Simulation summary

formula  space group  case  method  EA [eV]
ScAsSe(001) slab  Pnma  film thickness 18.1 Å  r2SCAN meta-GGA  4.68
Bi₂CaO₄(001) slab  C2/m  film thickness 6.1 Å  HSE03  2.88